r²SCAN+rVV10 gives a free-standing (001) film of 6 cation layers cut from monoclinic (P21/c) ZrO2 (2×1 cell, bare, doped with 1 Ge for Zr per 54 Å² cell, dopants in the second cation layer) (remark: not checked against measurements) a layer-resolved mean bond-vector change on doping, cation layer 1 from the dopant side of 0.24 Å, a layer-resolved mean bond-vector change on doping, cation layer 2 from the dopant side of 0.26 Å, a layer-resolved mean bond-vector change on doping, cation layer 3 from the dopant side of 0.09 Å, a layer-resolved mean bond-vector change on doping, cation layer 4 from the dopant side of 0.03 Å, a layer-resolved mean bond-vector change on doping, cation layer 5 from the dopant side of 0.02 Å and a layer-resolved mean bond-vector change on doping, cation layer 6 from the dopant side of 0.01 Å. r²SCAN ΔSCF on r²SCAN+rVV10 geometries gives a surface O atom (bonded to Zr, and to Ta of the adsorbate; 0.3 Å above the adsorbate-free surface's top heavy atom) beside the adsorbed product of the step O-H* + TaCl5 → O-TaCl4* + HCl on hydroxylated m-ZrO2(-111) slab with 4.5 bridge-bonded OH per nm² of surface (θ = 0.75 nm⁻²) (remark: its lab check passed, but had no case like this; the product may have lower forms) an O 1s core-level binding energy (CLBE, from the surface's pre-adsorption vacuum level, aligned to one measured peak) of 535.19 eV, an O 1s binding energy shift relative to the substrate peak of 0.53 eV, an O 1s XPS shift due to initial-state effects, measured from the substrate's own peak of 0.61 eV and an O 1s final-state shift vs. the substrate line of -0.08 eV. r2SCAN meta-GGA predicts that an O atom (of a hydroxyl; neighbours Ga at 1.93 Å (which has 4 O), Zn at 2.09 Å (4 O); H at 0.971 Å; 0.97 Å from the defect) at interstitial H (charge +1; as a hydroxyl; nearest metals Ga at 2.5 Å, Zn at 2.6 Å, In at 3.0 Å, Zn at 3.0 Å and Zn at 3.1 Å) in a-InGaZnO (In:Ga:Zn = 1:3:6) (remark: such values missed their lab check; a learned potential made the glass) has a ¹⁷O quadrupole coupling constant (C_Q) of -6.23 MHz and an EFG asymmetry parameter η of 0.59. r²SCAN+rVV10 gives a surface Rh atom (bonded to 9 Rh, and to 2 C of the adsorbate; 0.1 Å above the adsorbate-free surface's top heavy atom) beside intact adsorbed HfCp(NMe2)3 on bare Rh(111) slab (θ = 1.01 nm⁻²) (remark: partly dissociated, with a bond stretched by over 18%) a smallest bond length d(Rh–Rh) of 2.62 Å, a longest Rh–Rh bond length of 2.84 Å, a shortest Rh–C_ads bond distance of 2.12 Å and a d_max(Rh–C) to the adsorbate of 2.20 Å. HSE06 (relaxed in HSE06) + transition-state theory with r²SCAN prefactors gives hydrogen interstitial defect in amorphous In-Sn-Zn oxide of metal composition In:Sn:Zn = 1:1:1 (150-atom model no. 4) (remark: a learned potential made the glass; the activation energy is too high, to judge by measurements on In-Ga-Zn oxides) a diffusion activation energy of the defect (charge state +1, 100–400 °C) of 1.31 eV and a common logarithm of the pre-exponential diffusion constant D₀ in cm² s⁻¹, charge state +1, 100 to 400 °C of -1.1. r²SCAN molecular dynamics predicts that one impact of a neutral 25 eV Ar atom on SiO2 α-cristobalite (101) surface with 4.9 Si–H/nm² (θ = 0°, impact point 0.1 Å from the uppermost Si atom, impact parameter 0.68 Å to an H at +1.3 Å and 0.10 Å to an Si at 0 Å relative to the top, Ts = 0 K, depth positive below the highest host atom, negative above) (remark: one trajectory, not a mean) has a projectile dNN (t = 1.2 fs) of 2.95 Å, a projectile dNN (t = 7.1 fs) of 2.34 Å, a projectile dNN (t = 13 fs) of 1.86 Å, a projectile dNN (t = 19.7 fs) of 1.95 Å, a projectile dNN (t = 26.2 fs) of 1.73 Å and a projectile dNN (t = 31.6 fs) of 1.56 Å. r2SCAN meta-GGA predicts that a Si vacancy near the interface of HfO2/SiO2 on Si(001) (4.4 Å into the Si from interface 1, the upper (001) face of Si against SiO2, at a site bonded to 4 Si) (remark: one site in one model; shallow levels aren't counted; the defect moves or rebonds away from this site; a nearby site is lower; a lower state of another sort isn't counted; a broken-symmetry spin state) has a thermodynamically stable charge state with the Fermi level at the Si valence band maximum of 2 e and an equilibrium defect charge for the Fermi level at EC of Si of -2 e. DFT (PBEsol) predicts that a 3-atom Mn nanocluster on the clean (10-10) face of wurtzite-type ZnO (lowest-lying isomer found, unreacted with the support) (remark: the same calculation in r2SCAN+rVV10 missed its lab check; the intact adatom is only metastable; rests on an intact structure that is metastable against reacting with the surface) has an energy released per atom when isolated adatoms aggregate into the cluster (positive if exothermic) of 0.10 eV and a ΔE for detaching one adatom to infinite separation on the surface of -0.29 eV. rev-vdW-DF2 on r²SCAN+rVV10 geometries gives the reaction Zn-O + NH3 → Zn-NH2 + H-O of one molecule with one Zn-O bond in amorphous InGaZnO4 network (at one 1.95 Å bond picked for a low transition state and for a low product, with the attacked Zn bonded to 4 O, and the leaving O to 2 Zn, 1 Ga and 1 In at angles of 90°, 104° and 157° to the bond) (remark: not checked against measurements; a learned potential made the glass; other bonds change too; the search is unsure in glasses with a metal) an insertion energy of the intact molecule from the gas phase to a site beside the bond in the empty glass of -0.60 eV. ωB97M-V//ωB97X-D3(BJ) predicts that the gas-phase abstraction Rh(EtCp)(chd) + CH3 → Rh(cyclo[C(CH2CH2)CHCHCHCH])(chd) + CH4 (chd: 1,3-cyclohexadiene) has an Eckart transmission coefficient for the highest-energy transition state at 100 °C of 15, an Eckart transmission coefficient for the highest-energy transition state at 200 °C of 4.7, an Eckart transmission coefficient for the highest-energy transition state at 300 °C of 2.8 and an Eckart transmission coefficient for the highest-energy transition state at 400 °C of 2.1. r2SCAN meta-GGA predicts that an O atom (neighbours Ga at 1.88 Å (which has 5 O), In at 2.08 Å (5 O), In at 2.10 Å (6 O)) in a-InGaZnO (In:Ga:Zn = 3:2:1) (quenched sample no. 8, free of defects) (remark: not checked against measurements; a learned potential made the glass) has an O 1s BE shift (initial state only) vs. mean O BE of the defect-free film of -0.44 eV. RPBE on rescaled r²SCAN geometries predicts that a pair of substitutional Al and P atoms on the Mo sublattice of Mo [No. 229] (3.23 Å pair in a 108-site cell, parent sites 3.15 Å apart, 4 host atoms common to both first shells) (remark: the same calculation in r2SCAN missed its lab check on indium's pairs in Cu and Ag) has an E_bind (> 0 attractive, < 0 repulsive) of -0.134 eV. HSE06 hybrid DFT predicts that a pair made of substitutional W on the Hf site and an O monovacancy in baddeleyite-type HfO2 (charge -2, spin 1, on the O site with 3 Hf at a mean 2.08 Å, about C1 symmetry, nucleus: Hf with 6 O at 2.06 to 2.38 Å and 1 W at 2.75 Å, 2.75 Å from the atom with the most spin) (remark: the ground state is unsure) has a N↑ − N↓ in the atom's Voronoi cell of 0.019 electrons, a site-projected net spin of s character (PAW sphere) of -0.001 electrons and a Nd↑ − Nd↓ in the atom's PAW sphere of 0.006 electrons. DD-PBE0 predicts that interstitial O2 in amorphous In-Zn-O (In:Zn = 1:5) (at a site beside a void where it rests at charge 0 as a triplet O2 molecule, with O bonded to Zn at 2.33 Å, Zn at 2.38 Å, Zn at 2.41 Å, and O bonded to Zn at 2.23 Å, Zn at 2.45 Å) (remark: a learned potential made the glass; not checked against measurements, and a related check on crystals missed; one site in one model) has an E_CBM - E(1-/2-) of 0.52 eV. r²SCAN+rVV10 with PBEsol's Born charges and ε∞ predicts that a perovskite (SrHfO3)_8 cell with Nd occupying 2 of the Sr positions and 1 more left vacant (0 K clamped monodomain response, lowest-energy atomic arrangement found, zero-stress geometry in Pm, axes apc ≤ bpc ≤ cpc) (remark: this method missed its lab check) has a mean static dielectric constant ε0 of 24.1, a static dielectric tensor component εaa of 26.6, a total (electronic + ionic) dielectric constant along b of 23.2 and an εc(0) of 22.5. r²SCAN+rVV10//rev-vdW-DF2 predicts that the reaction SiH3Cl* → SiH3* + Cl* on Ru/Si-terminated CsCl-type RuSi(110) with 3.1 PF3 per nm² preadsorbed (slab area 0.97 × 10⁻¹⁴ cm² per cell) (remark: not checked against measurements; it may split as it lands) has a reaction energy for separately adsorbed reactants and products of 0.12 eV.